Relaxed structures from a DFT study of Ni at the Σ5 (310)[001] symmetric tilt grain boundary in fcc Al

They can include metastable forms and reference structures, such as a clean host or a free molecule. Learned potentials proposed many of the starting structures, and made any amorphous part.

A periodic cell (Al175Ni), relaxed in r2SCAN with the first 24 atoms held:
176
Lattice="7.9893 6.3161 0 -7.9893 6.3161 0 0 0 28.652" pbc="T T T"
Al -0.998 0.87 0
Al -2.996 2.927 0
Al 0.999 2.927 0
Al -4.993 7.186 0
Al -0.999 7.186 0
Al 2.996 7.186 0
Al -2.996 9.243 0
Al 0.999 9.243 0
Al -2.996 5.407 1.286
Al 0.999 5.407 1.286
Al 4.993 5.407 1.286
Al 0.999 11.723 1.286
Al -0.998 3.461 1.794
Al 2.996 3.46 1.794
Al -0.999 9.777 1.794
Al 2.996 9.777 1.794
Al -0.998 3.461 26.858
Al 2.996 3.46 26.858
Al -0.999 9.777 26.858
Al 2.996 9.777 26.858
Al -2.996 5.407 27.366
Al 0.999 5.407 27.366
Al 4.993 5.407 27.366
Al 0.999 11.723 27.366
Al 0.998 1.57 2.381
Al -2.993 7.883 2.377
Al 1.002 7.887 2.382
Al 4.996 7.887 2.381
Al -4.992 6.019 3.04
Al -0.997 6.021 3.041
Al 2.998 6.021 3.042
Al 6.991 6.02 3.043
Al -2.993 4.09 3.726
Al 1.002 4.091 3.725
Al 4.998 4.095 3.722
Al 1.004 10.409 3.726
Al -0.994 2.208 4.306
Al -4.992 8.523 4.296
Al -0.993 8.526 4.297
Al 3 8.524 4.306
Al -2.991 6.631 4.94
Al -6.988 6.631 4.954
Al 1.006 6.632 4.956
Al 4.999 6.635 4.955
Al -4.99 4.737 5.581
Al -0.988 4.738 5.581
Al 3.002 4.741 5.584
Al -0.99 11.056 5.586
Al -2.989 2.837 6.226
Al 1.006 2.838 6.224
Al -2.99 9.159 6.197
Al 1.007 9.154 6.224
Al -4.989 7.248 6.825
Al -0.98 7.248 6.825
Al -0.984 0.938 6.858
Al 3.004 7.254 6.855
Al -2.985 5.349 7.47
Al 1.02 5.355 7.505
Al 5.002 5.367 7.493
Al 0.997 11.671 7.509
Al -0.973 3.465 8.121
Al 3.012 3.456 8.115
Al -0.987 9.774 8.116
Al 2.996 9.782 8.122
Al -2.984 7.869 8.666
Al 1.017 1.567 8.765
Al 1.008 7.883 8.766
Al 5.006 7.888 8.751
Al -4.992 5.988 9.355
Al -0.971 5.987 9.357
Al 3.005 5.986 9.407
Al 7.014 5.987 9.404
Al -2.978 4.086 10.021
Al 5.008 4.072 10.008
Al 1.046 4.111 10.093
Al 0.986 10.43 10.091
Al -0.95 2.231 10.629
Al -4.945 8.537 10.604
Al -1.013 8.535 10.605
Al 2.98 8.547 10.628
Al -2.976 6.623 11.134
Al 5.012 6.655 11.253
Al -6.926 6.624 11.358
Al 0.972 6.622 11.362
Al 3.154 4.69 11.951
Al -4.965 4.762 11.96
Al -0.988 4.761 11.959
Al -1.122 11.002 11.951
Ni -2.976 9.002 12.145
Al -2.974 2.862 12.539
Al 1.11 2.853 12.626
Al 0.928 9.171 12.626
Al -0.989 0.888 13.038
Al 3.025 7.208 13.037
Al -4.734 7.262 13.016
Al -1.219 7.258 13.016
Al 3.456 3.34 14.212
Al -1.415 9.654 14.216
Al -0.957 3.398 14.316
Al 1.176 5.326 14.299
Al 2.997 9.712 14.316
Al 0.87 11.648 14.315
Al -2.977 5.395 14.497
Al 5.013 5.676 14.508
Al -0.924 0.954 15.619
Al -4.994 7.208 15.587
Al -0.964 7.207 15.587
Al 2.96 7.27 15.619
Al 1.096 2.881 16.032
Al 0.931 9.195 16.032
Al -2.98 2.845 16.115
Al -2.98 9.081 16.301
Al 3.039 4.738 16.642
Al -1.008 11.054 16.646
Al -5 4.733 16.702
Al -0.964 4.732 16.703
Al 5.011 6.616 17.342
Al -6.972 6.607 17.363
Al -2.982 6.561 17.371
Al 1.011 6.606 17.361
Al -0.966 2.227 18.033
Al 2.989 8.543 18.033
Al -5.003 8.522 18.057
Al -0.962 8.523 18.056
Al -2.983 4.085 18.622
Al 1.027 4.102 18.599
Al 5.008 4.115 18.646
Al 0.997 10.418 18.6
Al -4.982 5.982 19.274
Al -0.987 5.983 19.274
Al 3.014 5.988 19.251
Al 6.998 5.99 19.251
Al 1.006 1.564 19.901
Al -2.983 7.882 19.899
Al 1.019 7.88 19.901
Al 5.007 7.884 19.893
Al -0.982 3.465 20.535
Al 3.004 3.471 20.539
Al -0.984 9.787 20.539
Al 3.001 9.783 20.535
Al -2.986 5.364 21.163
Al 1.015 5.367 21.156
Al 5.004 5.372 21.168
Al 1.005 11.682 21.156
Al -0.993 0.944 21.805
Al -4.986 7.261 21.807
Al -0.991 7.261 21.806
Al 3.006 7.258 21.805
Al -2.989 2.842 22.428
Al 1.005 2.842 22.434
Al -2.989 9.16 22.429
Al 1.004 9.157 22.434
Al -4.99 4.743 23.068
Al -0.992 4.743 23.067
Al 3 4.745 23.072
Al -0.992 11.06 23.071
Al -6.986 6.637 23.699
Al -2.991 6.638 23.699
Al 1.005 6.637 23.698
Al 5.001 6.64 23.701
Al -0.995 2.209 24.348
Al -4.989 8.526 24.35
Al -0.995 8.525 24.35
Al 3.002 8.525 24.349
Al -2.991 4.094 24.926
Al 1.003 4.091 24.928
Al 4.997 4.094 24.926
Al 1.005 10.408 24.927
Al -4.992 6.022 25.609
Al -0.996 6.023 25.609
Al 2.998 6.024 25.611
Al 6.994 6.023 25.611
Al 1 1.569 26.272
Al -2.995 7.884 26.271
Al 1 7.886 26.27
Al 4.995 7.886 26.271

A slab (Al176Ni), relaxed in r2SCAN with the first 24 atoms held:
177
Lattice="7.9893 6.3161 0 -7.9893 6.3161 0 0 0 40.44" pbc="T T F"
Al -0.998 3.526 19.047
Al 2.997 3.526 19.047
Al -0.998 9.842 19.047
Al 2.997 9.842 19.047
Al -2.995 5.48 19.573
Al 0.999 5.48 19.573
Al 4.994 5.48 19.573
Al 0.999 11.796 19.573
Al -2.995 2.933 20.843
Al 0.999 2.933 20.843
Al -2.995 9.249 20.843
Al 0.999 9.249 20.843
Al -0.998 0.877 21.005
Al -4.992 7.193 21.005
Al -0.998 7.193 21.005
Al 2.997 7.193 21.005
Al -2.995 5.362 22.151
Al 0.999 5.362 22.151
Al 4.994 5.362 22.151
Al 0.999 11.678 22.151
Al -0.998 3.425 22.66
Al 2.997 3.425 22.66
Al -0.998 9.741 22.66
Al 2.997 9.741 22.66
Al -0.992 3.568 6.561
Al 3.004 3.569 6.561
Al -0.99 9.884 6.561
Al 3.003 9.884 6.56
Al -2.987 5.398 7.038
Al 1.007 5.398 7.04
Al 5.003 5.398 7.039
Al 1.008 11.713 7.04
Al -0.992 1.018 7.595
Al -4.985 7.334 7.595
Al -0.991 7.334 7.594
Al 3.005 7.334 7.596
Al -2.988 2.887 8.354
Al 1.007 2.887 8.354
Al -2.987 9.204 8.354
Al 1.007 9.203 8.355
Al -4.987 4.799 9.001
Al -0.994 4.799 9.001
Al 3.001 4.799 9.002
Al -0.994 11.114 9.001
Al -6.983 6.682 9.563
Al -2.989 6.682 9.562
Al 1.005 6.681 9.563
Al 5 6.682 9.562
Al -0.992 2.229 10.22
Al -4.987 8.545 10.22
Al -0.992 8.545 10.221
Al 3.002 8.545 10.221
Al -2.991 4.118 10.869
Al 1.004 4.118 10.87
Al 4.999 4.118 10.869
Al 1.005 10.434 10.87
Al -4.985 6.025 11.488
Al -0.991 6.025 11.487
Al 3.005 6.025 11.488
Al 6.999 6.025 11.488
Al 1.005 1.596 12.111
Al -2.991 7.912 12.109
Al 1.004 7.913 12.11
Al 5 7.913 12.109
Al -0.993 3.502 12.751
Al 3.002 3.502 12.751
Al -0.993 9.818 12.751
Al 3.001 9.819 12.752
Al -2.992 5.418 13.377
Al 1.003 5.417 13.377
Al 4.998 5.417 13.376
Al 1.003 11.733 13.379
Al -0.998 0.995 14.019
Al -4.992 7.311 14.018
Al -0.998 7.312 14.018
Al 2.997 7.312 14.019
Al -2.993 2.892 14.642
Al 1.002 2.892 14.643
Al -2.994 9.209 14.642
Al 1.001 9.208 14.642
Al -4.988 4.796 15.268
Al -0.994 4.797 15.267
Al 3.001 4.796 15.268
Al -0.994 11.112 15.268
Al -6.986 6.691 15.903
Al -2.991 6.692 15.903
Al 1.004 6.692 15.902
Al 4.998 6.692 15.903
Al -0.995 2.263 16.552
Al -4.991 8.578 16.552
Al -0.996 8.579 16.552
Al 2.999 8.579 16.552
Al -2.991 4.156 17.125
Al 1.002 4.156 17.124
Al 4.997 4.156 17.126
Al 1.003 10.472 17.126
Al -4.991 6.081 17.803
Al -0.997 6.081 17.803
Al 2.998 6.081 17.802
Al 6.993 6.08 17.803
Al 0.997 1.626 18.454
Al -2.997 7.942 18.454
Al 0.998 7.942 18.451
Al 4.993 7.942 18.453
Al 1.001 1.542 23.236
Al -2.998 7.854 23.23
Al 1 7.854 23.234
Al 5 7.855 23.23
Al -4.992 5.989 23.892
Al -0.993 5.985 23.894
Al 2.996 5.985 23.894
Al 6.995 5.99 23.89
Al -2.992 4.053 24.576
Al 1 4.052 24.578
Al 4.992 4.053 24.578
Al 1.001 10.376 24.562
Al 3.004 8.486 25.149
Al -0.997 2.169 25.166
Al -4.993 8.486 25.167
Al -1.003 8.487 25.152
Al -6.992 6.603 25.8
Al -3.001 6.596 25.79
Al 0.999 6.589 25.802
Al 4.998 6.594 25.79
Al -4.996 4.702 26.421
Al -0.996 4.691 26.435
Al 2.99 4.691 26.435
Al -0.998 11.018 26.422
Al 0.999 9.132 27.021
Al -2.992 2.789 27.075
Al 0.998 2.793 27.082
Al -2.999 9.104 27.07
Al -0.996 0.886 27.705
Al -4.992 7.202 27.702
Al -1.008 7.194 27.674
Al 3.012 7.196 27.675
Al -3.005 5.289 28.326
Al 5.008 5.291 28.327
Al 1.001 11.63 28.334
Al 1.001 5.291 28.366
Al -0.999 9.724 28.947
Al 3.004 9.724 28.945
Al -0.977 3.406 28.982
Al 2.986 3.404 28.982
Al 1.002 7.867 29.45
Al 1.003 1.516 29.619
Al -2.995 7.814 29.589
Al 4.998 7.814 29.589
Al -4.985 5.924 30.245
Al -1.049 5.915 30.179
Al 3.052 5.917 30.176
Al 6.984 5.924 30.243
Al -3.013 4.035 30.891
Al 5.014 4.035 30.891
Al 1 10.398 30.859
Al 1.001 4.073 31.046
Al -0.986 8.487 31.446
Al 2.989 8.488 31.45
Al -1.034 2.142 31.461
Al -4.954 8.46 31.458
Al 1.004 6.701 31.775
Al -6.986 6.603 32.131
Al 4.933 6.549 32.158
Al -2.928 6.551 32.154
Al -1.003 11.055 32.849
Al -4.982 4.739 32.851
Al -1.232 4.498 32.974
Al 3.227 4.502 32.966
Al 1.001 9.205 33.366
Al -3.227 2.624 33.52
Ni 0.998 5.122 33.453
Al -2.764 8.945 33.504
Al 1 2.721 33.591
Al -1.058 0.966 33.915
Al -0.6 7.031 33.883
Al 2.597 7.029 33.893
Al -4.928 7.282 33.911

A slab (Al175Ni), relaxed in r2SCAN with the first 24 atoms held:
176
Lattice="7.9893 6.3161 0 -7.9893 6.3161 0 0 0 40.44" pbc="T T F"
Al -0.998 3.526 19.047
Al 2.997 3.526 19.047
Al -0.998 9.842 19.047
Al 2.997 9.842 19.047
Al -2.995 5.48 19.573
Al 0.999 5.48 19.573
Al 4.994 5.48 19.573
Al 0.999 11.796 19.573
Al -2.995 2.933 20.843
Al 0.999 2.933 20.843
Al -2.995 9.249 20.843
Al 0.999 9.249 20.843
Al -0.998 0.877 21.005
Al -4.992 7.193 21.005
Al -0.998 7.193 21.005
Al 2.997 7.193 21.005
Al -2.995 5.362 22.151
Al 0.999 5.362 22.151
Al 4.994 5.362 22.151
Al 0.999 11.678 22.151
Al -0.998 3.425 22.66
Al 2.997 3.425 22.66
Al -0.998 9.741 22.66
Al 2.997 9.741 22.66
Al -0.993 3.567 6.564
Al 3.002 3.565 6.563
Al -0.993 9.882 6.563
Al 3.002 9.881 6.563
Al -2.989 5.396 7.043
Al 1.006 5.396 7.041
Al 5.001 5.395 7.041
Al 1.006 11.711 7.043
Al -0.992 1.016 7.6
Al -4.986 7.332 7.598
Al -0.992 7.332 7.599
Al 3.003 7.332 7.598
Al -2.989 2.885 8.358
Al 1.006 2.885 8.357
Al -2.989 9.2 8.357
Al 1.006 9.2 8.357
Al -4.99 4.797 9.004
Al -0.994 4.797 9.004
Al 3 4.796 9.002
Al -0.995 11.112 9.004
Al -6.986 6.68 9.565
Al -2.991 6.68 9.564
Al 1.005 6.68 9.564
Al 4.999 6.68 9.564
Al -0.993 2.227 10.223
Al -4.988 8.543 10.223
Al -0.993 8.543 10.224
Al 3.001 8.543 10.222
Al -2.991 4.116 10.872
Al 1.004 4.116 10.872
Al 4.998 4.117 10.872
Al 1.003 10.432 10.872
Al -4.986 6.024 11.489
Al -0.991 6.023 11.49
Al 3.003 6.023 11.489
Al 6.998 6.024 11.489
Al 1.003 1.595 12.112
Al -2.991 7.911 12.112
Al 1.004 7.911 12.112
Al 4.998 7.911 12.111
Al -0.994 3.501 12.753
Al 3.001 3.501 12.753
Al -0.994 9.818 12.754
Al 3.001 9.816 12.753
Al -2.993 5.416 13.378
Al 1.002 5.415 13.378
Al 4.997 5.415 13.378
Al 1.003 11.733 13.379
Al -0.999 0.994 14.02
Al -4.993 7.311 14.021
Al -0.998 7.31 14.021
Al 2.996 7.309 14.019
Al -2.994 2.892 14.644
Al 1 2.891 14.643
Al -2.995 9.207 14.643
Al 1.001 9.207 14.644
Al -4.989 4.796 15.269
Al -0.994 4.796 15.27
Al 3.001 4.796 15.268
Al -0.995 11.112 15.269
Al -6.986 6.692 15.904
Al -2.992 6.692 15.903
Al 1.003 6.69 15.903
Al 4.997 6.691 15.903
Al -0.996 2.262 16.554
Al -4.991 8.579 16.553
Al -0.996 8.579 16.553
Al 2.999 8.578 16.553
Al -2.992 4.155 17.124
Al 1.002 4.155 17.127
Al 4.997 4.156 17.125
Al 1.002 10.472 17.127
Al -4.992 6.08 17.802
Al -0.998 6.081 17.805
Al 2.998 6.079 17.802
Al 6.993 6.08 17.803
Al 0.999 1.625 18.453
Al -2.997 7.942 18.451
Al 0.999 7.941 18.452
Al 4.992 7.941 18.454
Al 0.999 1.54 23.234
Al -2.993 7.856 23.234
Al 1.002 7.856 23.233
Al 4.995 7.854 23.234
Al -4.995 5.988 23.886
Al -0.993 5.988 23.883
Al 2.998 5.988 23.893
Al 6.993 5.987 23.892
Al -2.996 4.045 24.568
Al 1.006 4.051 24.58
Al 4.996 4.056 24.575
Al 0.993 10.367 24.577
Al -0.993 2.168 25.161
Al -4.993 8.488 25.162
Al -0.995 8.485 25.162
Al 2.992 8.482 25.163
Al -6.995 6.593 25.796
Al -2.996 6.596 25.771
Al 1.003 6.591 25.795
Al 4.992 6.594 25.797
Al -5.003 4.685 26.41
Al -0.993 4.685 26.407
Al 2.994 4.694 26.437
Al -1.001 11.012 26.44
Al -2.995 2.777 27.058
Al 1.01 2.785 27.08
Al -2.997 9.118 27.06
Al 0.99 9.104 27.084
Al -0.984 0.886 27.701
Al -4.992 7.189 27.677
Al -0.994 7.19 27.677
Al 2.987 7.203 27.702
Al -2.994 5.284 28.266
Al 0.998 5.294 28.343
Al 4.996 5.319 28.333
Al 1.004 11.61 28.343
Al 3 9.733 28.949
Al -0.993 3.414 28.953
Al 3.002 3.412 28.968
Al -0.993 9.727 28.965
Al -2.994 7.805 29.502
Al 1.028 1.509 29.613
Al 0.977 7.826 29.612
Al 4.997 7.825 29.602
Al -4.958 5.937 30.209
Al -1.028 5.934 30.21
Al 2.971 5.956 30.248
Al 7.019 5.957 30.249
Al -2.993 4.095 30.818
Al 1 4.063 30.943
Al 4.994 4.138 30.854
Al 1.003 10.378 30.944
Al -4.852 8.443 31.418
Al -1.134 8.442 31.417
Al -0.978 2.209 31.47
Al 2.98 8.523 31.468
Ni -2.992 6.543 31.637
Al -6.9 6.57 32.139
Al 0.921 6.566 32.135
Al 4.999 6.613 32.141
Al -4.799 4.737 32.771
Al -1.181 4.731 32.766
Al 2.958 4.768 32.863
Al -0.952 11.087 32.868
Al 1.237 2.667 33.421
Al 0.755 8.975 33.432
Al -2.99 9.3 33.388
Al -2.993 2.737 33.458
Al -4.511 7.142 33.732
Al -1.476 7.134 33.728
Al -0.905 1.007 33.901
Al 2.908 7.324 33.902

A slab (Al175Ni), relaxed in r2SCAN with the first 24 atoms held:
176
Lattice="7.9893 6.3161 0 -7.9893 6.3161 0 0 0 40.44" pbc="T T F"
Al -0.998 3.526 19.047
Al 2.997 3.526 19.047
Al -0.998 9.842 19.047
Al 2.997 9.842 19.047
Al -2.995 5.48 19.573
Al 0.999 5.48 19.573
Al 4.994 5.48 19.573
Al 0.999 11.796 19.573
Al -2.995 2.933 20.843
Al 0.999 2.933 20.843
Al -2.995 9.249 20.843
Al 0.999 9.249 20.843
Al -0.998 0.877 21.005
Al -4.992 7.193 21.005
Al -0.998 7.193 21.005
Al 2.997 7.193 21.005
Al -2.995 5.362 22.151
Al 0.999 5.362 22.151
Al 4.994 5.362 22.151
Al 0.999 11.678 22.151
Al -0.998 3.425 22.66
Al 2.997 3.425 22.66
Al -0.998 9.741 22.66
Al 2.997 9.741 22.66
Al -1.037 3.428 6.599
Al 3.203 3.957 6.572
Al 3.049 9.746 6.598
Al -1.188 10.274 6.577
Al -2.987 5.366 7.014
Al 0.915 5.411 6.987
Al 1.101 11.728 6.986
Al 3.233 7.108 7.489
Al 6.769 7.104 7.487
Al -4.928 7.41 7.532
Al -1.043 7.411 7.535
Ni 4.999 5.263 7.689
Al 1.085 2.923 8.268
Al 0.933 9.24 8.273
Al -2.988 2.883 8.402
Al -2.988 9.229 8.385
Al -4.981 4.804 8.979
Al -1 4.805 8.979
Al 2.987 4.807 9.086
Al -0.981 11.119 9.089
Al -6.986 6.708 9.48
Al -2.988 6.681 9.539
Al 1.008 6.711 9.477
Al 5 6.691 9.647
Al -0.967 2.22 10.162
Al -4.979 8.547 10.227
Al -1.003 8.547 10.229
Al 2.98 8.536 10.162
Al -2.99 4.127 10.87
Al 0.991 4.119 10.867
Al 5 4.106 10.929
Al 1.02 10.439 10.865
Al -4.989 6.029 11.47
Al -0.988 6.03 11.469
Al 2.993 6.029 11.512
Al 7.01 6.031 11.514
Al 0.998 1.593 12.083
Al -2.99 7.901 12.12
Al 1.009 7.909 12.085
Al 5 7.922 12.123
Al -0.992 3.493 12.737
Al 3.003 9.809 12.737
Al 2.997 3.497 12.769
Al -0.986 9.811 12.769
Al -2.991 5.411 13.371
Al 0.999 5.413 13.37
Al 4.997 5.417 13.394
Al 1.008 11.728 13.373
Al -0.994 0.996 14.023
Al -4.997 7.304 14.013
Al -0.991 7.304 14.017
Al 2.996 7.314 14.021
Al -2.992 2.893 14.647
Al 0.999 2.888 14.638
Al 1.005 9.204 14.638
Al -2.992 9.202 14.654
Al -4.988 4.794 15.264
Al -0.994 4.796 15.264
Al 3 4.796 15.274
Al -0.993 11.113 15.273
Al -6.984 6.693 15.902
Al -2.991 6.689 15.9
Al 1.001 6.692 15.903
Al 4.997 6.691 15.906
Al -0.996 2.264 16.553
Al -4.99 8.578 16.557
Al -0.994 8.578 16.557
Al 2.998 8.578 16.553
Al -2.993 4.156 17.125
Al 1 4.155 17.122
Al 4.998 4.155 17.131
Al 1.003 10.472 17.12
Al -4.991 6.08 17.803
Al -0.998 6.079 17.804
Al 2.998 6.081 17.803
Al 6.994 6.082 17.804
Al 1.002 1.625 18.451
Al -2.997 7.94 18.455
Al 0.999 7.941 18.453
Al 4.994 7.942 18.451
Al 1 1.539 23.233
Al -2.995 7.855 23.233
Al 1 7.856 23.233
Al 4.995 7.857 23.233
Al -4.991 5.988 23.891
Al -0.997 5.987 23.891
Al 2.998 5.987 23.891
Al 6.993 5.987 23.892
Al -2.995 4.053 24.574
Al 1 4.053 24.574
Al 4.995 4.052 24.574
Al 1 10.369 24.573
Al -0.999 2.17 25.16
Al -4.993 8.486 25.16
Al -0.998 8.485 25.159
Al 2.996 8.486 25.159
Al -6.992 6.597 25.792
Al -2.998 6.597 25.792
Al 0.997 6.597 25.792
Al 4.992 6.597 25.791
Al -4.997 4.695 26.427
Al -1.002 4.696 26.426
Al 2.993 4.696 26.425
Al -1.002 11.011 26.426
Al -2.997 2.793 27.064
Al 0.998 2.793 27.065
Al -2.997 9.109 27.064
Al 0.997 9.109 27.064
Al -0.998 0.882 27.688
Al -4.992 7.199 27.689
Al -0.997 7.199 27.688
Al 2.997 7.199 27.688
Al -2.994 5.297 28.331
Al 1 5.297 28.331
Al 4.995 5.297 28.329
Al 1 11.613 28.331
Al -0.995 3.405 28.954
Al 3 3.405 28.953
Al -0.995 9.721 28.953
Al 3 9.72 28.954
Al 1 1.498 29.577
Al -2.994 7.814 29.576
Al 1 7.814 29.576
Al 4.995 7.814 29.576
Al -4.993 5.926 30.222
Al -0.998 5.927 30.222
Al 2.997 5.927 30.221
Al 6.991 5.926 30.221
Al -2.995 4.061 30.881
Al 0.999 4.061 30.882
Al 4.994 4.061 30.88
Al 0.999 10.377 30.881
Al -0.999 2.176 31.444
Al -4.994 8.494 31.443
Al -0.998 8.493 31.443
Al 2.996 8.493 31.444
Al -6.988 6.582 32.089
Al -2.992 6.582 32.088
Al 1.002 6.582 32.088
Al 4.997 6.581 32.089
Al -4.993 4.712 32.846
Al -0.999 4.712 32.847
Al 2.997 4.712 32.846
Al -0.998 11.028 32.847
Al -2.995 2.773 33.403
Al 0.999 2.774 33.404
Al -2.995 9.089 33.402
Al 1 9.089 33.404
Al -0.998 0.945 33.887
Al -4.992 7.262 33.885
Al -0.997 7.262 33.886
Al 2.999 7.261 33.886

A slab (Al175), relaxed in r2SCAN with the first 24 atoms held:
175
Lattice="7.9893 6.3161 0 -7.9893 6.3161 0 0 0 40.44" pbc="T T F"
Al -0.998 3.526 19.047
Al 2.997 3.526 19.047
Al -0.998 9.842 19.047
Al 2.997 9.842 19.047
Al -2.995 5.48 19.573
Al 0.999 5.48 19.573
Al 4.994 5.48 19.573
Al 0.999 11.796 19.573
Al -2.995 2.933 20.843
Al 0.999 2.933 20.843
Al -2.995 9.249 20.843
Al 0.999 9.249 20.843
Al -0.998 0.877 21.005
Al -4.993 7.193 21.005
Al -0.998 7.193 21.005
Al 2.997 7.193 21.005
Al -2.995 5.361 22.151
Al 0.999 5.361 22.151
Al 4.994 5.361 22.151
Al 0.999 11.678 22.151
Al -0.998 3.425 22.66
Al 2.997 3.425 22.66
Al -0.998 9.741 22.66
Al 2.997 9.741 22.66
Al 2.976 3.499 6.568
Al -0.975 3.57 6.563
Al -0.962 9.817 6.573
Al 2.992 9.886 6.567
Al -2.986 5.386 7.038
Al 1.063 5.381 7.018
Al 0.955 11.699 7.02
Al -5.018 7.292 7.604
Al -0.952 7.292 7.606
Al -0.938 1.05 7.674
Al 2.951 7.366 7.678
Al -2.985 2.879 8.347
Al -2.987 9.258 8.28
Al 1.011 2.897 8.38
Al 1.005 9.213 8.381
Al -4.98 4.803 9.008
Al -0.999 4.804 9.007
Al 3.025 4.821 8.954
Al -1.015 11.135 8.956
Al -2.988 6.716 9.544
Al 5.002 6.678 9.491
Al -6.971 6.671 9.59
Al 0.994 6.671 9.59
Al -0.995 2.244 10.244
Al -4.979 8.555 10.211
Al -1.001 8.556 10.212
Al 3.008 8.558 10.243
Al 4.999 4.135 10.84
Al -2.991 4.138 10.867
Al 1.018 4.124 10.867
Al 0.99 10.443 10.864
Al -4.977 6.034 11.492
Al -1 6.032 11.497
Al 3.009 6.027 11.478
Al 6.993 6.03 11.481
Al 1.012 1.603 12.115
Al -2.99 7.922 12.111
Al 0.994 7.917 12.116
Al 5 7.91 12.093
Al 3.006 3.506 12.743
Al -0.997 9.822 12.744
Al -0.992 3.508 12.752
Al 3.001 9.824 12.756
Al -2.992 5.417 13.382
Al 1.008 5.417 13.373
Al 4.999 5.417 13.37
Al 0.999 11.732 13.374
Al -0.997 0.995 14.015
Al -4.99 7.311 14.02
Al -0.997 7.312 14.021
Al 2.999 7.312 14.014
Al -2.992 2.891 14.636
Al 1.006 2.896 14.646
Al -2.993 9.21 14.641
Al 1 9.212 14.641
Al -4.988 4.8 15.271
Al -0.993 4.802 15.272
Al 3.002 4.797 15.266
Al -0.997 11.115 15.265
Al -6.986 6.694 15.9
Al -2.991 6.692 15.907
Al 1.003 6.693 15.899
Al 4.996 6.695 15.899
Al -0.997 2.266 16.548
Al 2.999 8.581 16.549
Al -4.988 8.581 16.555
Al -0.996 8.581 16.553
Al -2.993 4.154 17.125
Al 1.003 4.157 17.125
Al 4.999 4.158 17.125
Al 1.002 10.475 17.123
Al -4.991 6.081 17.806
Al -0.996 6.082 17.808
Al 2.998 6.082 17.8
Al 6.993 6.083 17.8
Al 0.999 1.627 18.451
Al -2.996 7.943 18.457
Al 1.002 7.943 18.452
Al 4.992 7.943 18.453
Al 1 1.538 23.233
Al -2.994 7.855 23.233
Al 1 7.856 23.233
Al 4.995 7.857 23.233
Al -4.99 5.987 23.892
Al -0.997 5.988 23.892
Al 2.998 5.988 23.892
Al 6.993 5.987 23.892
Al -2.994 4.053 24.575
Al 1 4.053 24.575
Al 4.995 4.052 24.574
Al 1 10.369 24.574
Al -0.998 2.169 25.16
Al -4.992 8.485 25.159
Al -0.999 8.485 25.16
Al 2.997 8.486 25.16
Al -6.992 6.596 25.792
Al -2.997 6.595 25.793
Al 0.997 6.596 25.792
Al 4.992 6.596 25.792
Al -4.996 4.695 26.427
Al -1.002 4.695 26.427
Al 2.993 4.694 26.426
Al -1.001 11.01 26.427
Al -2.997 2.793 27.065
Al 0.998 2.792 27.066
Al -2.997 9.108 27.066
Al 0.997 9.108 27.065
Al -0.998 0.881 27.689
Al -4.992 7.198 27.689
Al -0.997 7.198 27.69
Al 2.997 7.198 27.689
Al -2.994 5.297 28.332
Al 1 5.296 28.331
Al 4.994 5.296 28.331
Al 0.999 11.612 28.331
Al -0.996 3.404 28.954
Al 3 3.404 28.954
Al -0.995 9.719 28.955
Al 3 9.72 28.955
Al 0.999 1.497 29.578
Al -2.994 7.813 29.577
Al 1 7.813 29.578
Al 4.994 7.813 29.578
Al -4.993 5.926 30.222
Al -0.999 5.926 30.223
Al 2.995 5.926 30.222
Al 6.99 5.925 30.222
Al -2.996 4.06 30.882
Al 0.998 4.06 30.882
Al 4.993 4.06 30.882
Al 0.998 10.375 30.882
Al -1 2.176 31.446
Al -4.994 8.492 31.444
Al -0.999 8.492 31.445
Al 2.996 8.491 31.445
Al -6.99 6.581 32.09
Al -2.993 6.581 32.09
Al 1.001 6.58 32.09
Al 4.995 6.579 32.09
Al -4.993 4.711 32.846
Al -1 4.711 32.848
Al 2.994 4.71 32.847
Al -0.999 11.026 32.847
Al -2.997 2.771 33.405
Al 0.997 2.772 33.404
Al -2.996 9.088 33.404
Al 0.999 9.087 33.404
Al -1 0.943 33.889
Al -4.994 7.261 33.887
Al -0.999 7.259 33.889
Al 2.997 7.259 33.889
